First-principles data

Bi4Na11 (space group Pm-3m) by r2SCAN => volume per atom 29 Å3/atom
HMn3O5Sc (space group P-3m1) by r²SCAN+rVV10 => energy above the convex hull of competing phases 29 meV atom⁻¹